Computed values

| compound | system | functional | remark | energetically favoured charge state with the Fermi level at the valence-band maximum of single-layer MoS2 [e] | most stable charge state for E_F at the CBM of single-layer MoS2 [e] |
|---|---|---|---|---|---|
| Mo on Al's site near the interface of amorphous Al2O3 on monolayer MoS2 | 5.0 Å into the amorphous Al2O3 from interface 1, at a site bonded to 4 O | r2SCAN+rVV10 | one site in one model; shallow levels aren't counted; includes a wider rearrangement of the stack | 2 | 1 |